Calculated properties

Within r2SCAN, WV2C3 [Amm2] is found to have a volume of 9.7 Å³/atom. Ag2Cu3Al2 [C2/m] (uniaxial [001] strain of -3%) was studied in r2SCAN+SOC, where its volume equals 13.9 Å³/atom. Within OFR2, Mg2Cd3Se5 [R-3m] (on the lattice of Mg2Cd3S5) is found to have a computed smallest direct gap of 0.687 eV. Within HSE12s, Ta2V2CN3 [Pmm2] is found to have a computed band gap of 0.00 eV.